Simulation summary

A nanosheet of Fe2SbPSe6 (+6% in-plane biaxial strain) was studied in DFT (PBEsol) (remark: doubtful), where its vacuum work function equals 4.67 eV.

A nanosheet of NbSSe was studied in DFT (PBE) (remark: doubtful), where its vacuum work function equals 4.87 eV.